According to DFT (r2SCAN), diffusion of O-site F via O vacancies in alpha-Al2O3 [R-3c, #167] (path: the lowest for long-range travel, charge +1) (remark: a rival form or path lies close; a doubtful electronic state; not checked against measurements) has a pressure derivative of the migration barrier, dE_m/dP of 2.9 Å3, a rate of change of the diffusion barrier with equibiaxial tensile strain in the (001) plane of -174 meV/%, a minimum strain derivative of the migration barrier over orientations, uniaxial stress along [100] (tensile strain positive) of -76 meV/% and a largest (most positive) strain coefficient of the migration energy among orientations, under uniaxial tension along [100] of -33 meV/%.
According to PBEsol ΔSCF on r2SCAN geometries, substitutional N on the O site complexed with substitutional N on the O site in beta-Ga2O3 (charge 0, on the O site with 3 Ga at 1.84 to 1.94 Å, atom: N with 1 N at 1.54 Å and 3 Ga at 1.94 to 2.03 Å, part of the defect) (remark: such values missed their lab check) has a N 1s core-level binding energy shift relative to substitutional N on the O site in charge state -1 of 2.74 eV.
At the transition-state theory on r2SCAN-D4//PBE0-D3(BJ) with Lindemann falloff level, the gas-phase reaction Al(N(CH3)2)2Cp → Al(CH3NCH2)Cp + HN(CH3)2 (remark: the same calculation in ωB97M-V missed its lab check on main-group rates; the saddle lies below the separated products) shows a lg(k/s⁻¹) at 300 °C in 100 Pa of N2 of -5.2.
According to hybrid DFT (HSE06), an O atom (bonded to 4 Hf at 2.10 to 2.45 Å; 2.4 Å from the defect's centre; 2.5 Å into the monoclinic HfO2 from the interface) at an O vacancy (charge +1; spin moment 1 μB; 1.5 Å into the monoclinic HfO2 from the interface) in a stack of interface model of monoclinic HfO2(001) on a-SiO2 (remark: one small model of the interface) has a ground-state intrinsic atomic orbital (IAO) charge on the oxygen atom of -0.81 e.
According to PBE0-D3(BJ)//ωB97X-D3(BJ), the gas-phase abstraction Ir(EtCp)(chd) + H → Ir(cyclo[C(CHCH3)CHCHCHCH])(chd) + H2 (chd: 1,3-cyclohexadiene) (remark: the same calculation in ωB97M-V missed its lab check on activation energies) has an activation enthalpy at 298 K relative to the separated reactants on the doublet surface of 7.9 kJ mol⁻¹.
According to r2SCAN with HSE06 band edges, Sr on Ge's site in GeSi3 [P-4m2] (an ordered alloy) (remark: a further charge may be stable; this method missed its lab check) has a highest stable charge q of 0.00 e.
At the ωB97M-V//ωB97X-D3(BJ) level, gaseous InH(NH3) (name: amminehydridoindium) shows an energy change of the cation on relaxation from the neutral geometry of -0.27 eV.
At the rev-vdW-DF2 level, oxygen adatom on a single layer of TiS3 in vacuum, with no substrate (remark: the same atoms are lower as another defect; such values missed their lab check) shows a charge-state transition level (0/+) referenced to the VBM of -0.21 eV, a charge-state transition level (0/+) under the CBM of 0.50 eV and an absolute (+1/0) transition level (vacuum level = 0) of -5.79 eV.
According to PBE0-D3(BJ), the gas-phase reaction TaF4(OiPr) → TaF4(OH) + propene (remark: not checked against measurements) has a ΔrH(298 K) of 89.2 kJ mol⁻¹ and an entropy change of the reaction at 298 K and 1 bar of 162 J/(mol K).
According to LAK on r2SCAN geometries, an O atom (bonded to 2 In, 1 Ga and 1 Zn; 2.91 Å from the defect) at interstitial H (charge -1; as H on metal; nearest metals Zn at 1.7 Å, In at 2.1 Å, Zn at 2.9 Å, Ga at 3.0 Å and In at 3.2 Å) in amorphous InGaZnO4 (remark: such values missed their lab check; a learned potential made the glass; usually not the lowest form at this charge; includes a lasting rearrangement of the glass) has a ¹⁷O quadrupole coupling C_Q (eQV_zz/h) of -1.22 MHz.
According to r2SCAN+rVV10, monoclinic (P21/c) Hf0.5Zr0.5O2 with Ge on 6.25% of the cation sites (clamped to the polar phase's (111) plane at +2% biaxial strain, in its own lowest orientation, one quasi-random Hf15Zr15Ge2O64 cell) (remark: not checked against measurements) has an energy relative to the polar orthorhombic Pca2_1 film of 2.5 meV per formula unit.
According to DFT (r2SCAN), the jump of one host Al atom into a neighboring Al vacancy in orthorhombic Al2Ti [Cmmm, #65] (2b-to-4j atomic jump on the aluminum sublattice, length 2.88 Å, vector (0, -0.17, 0.5) in units of the cell vectors, axes chosen so that a < b) (remark: not checked against measurements) has an activation barrier for the jump of 1.16 eV and a reverse barrier height Eb(reverse) of 1.75 eV.
According to r2SCAN-D4//ωB97X-D3(BJ), gaseous RuF⁻ (quintet, anion of: ruthenium monofluoride) (remark: the triplet is spin-contaminated, so the true gap may differ much) has a triplet–quintet electronic energy gap, E(triplet) − E(quintet) of 0.47 eV.
According to B2GP-PLYP-D3(BJ)//ωB97X-D3(BJ), the H-loss channel forming NH2CH2CH2NH⁻ in DEA to gaseous H2NCH2CH2NH2 (parent molecule: ethylenediamine) (remark: not checked against measurements) has a 0 K thermochemical threshold energy of 3.35 eV.
At the ωB97M-V//ωB97X-D3(BJ) level, the appearance of Br⁺ from gaseous CClBr2 under electron impact (co-products: CClBr + 2 e⁻) (remark: not checked against measurements) shows a 0 K thermochemical threshold energy of 13.88 eV.
According to r2SCAN+rVV10, the reaction Al-N + H2O → Al-OH + H-N of one molecule with one Al-N bond in a-Al3O3N (lowest identified by screening such bonds) (remark: barely checked against measurements; a learned potential made the glass; probably about 0.2 eV too low, to judge by coupled cluster on molecules; the search is unsure in glasses with a metal; the molecule may have easier ways to react) has a transition-state energy relative to the gas-phase molecule and pristine glass of 0.28 eV.